First-principles data

## tetragonal Pt3ZnAl2 (P4/mmm)
r²SCAN results
Pt 5d contribution to N(EF) in states per eV per Pt atom: 0.36
Zn 3d contribution to N(EF) in states per eV per Zn atom: 0.006
Al 3p contribution to N(EF) in states per eV per Al atom: 0.30

## rhombohedral CaCr6S8 (R-3)
r²SCAN results
Ca 3d contribution to N(EF) in states per eV per Ca atom: 0.013
Cr 3d contribution to N(EF) in states per eV per Cr atom: 0.16
S 3p contribution to N(EF) in states per eV per S atom: 0.032

## orthorhombic HfTi2Rh (Immm)
r²SCAN results
Hf 5d contribution to N(EF) in states per eV per Hf atom: 0.50
Ti 3d contribution to N(EF) in states per eV per Ti atom: 0.86
Rh 4d contribution to N(EF) in states per eV per Rh atom: 0.35

## monoclinic Pd6Ag5Au (C2/m)
r²SCAN results
Pd 4d contribution to N(EF) in states per eV per Pd atom: 0.74
Ag 4d contribution to N(EF) in states per eV per Ag atom: 0.036
Au 5d contribution to N(EF) in states per eV per Au atom: 0.075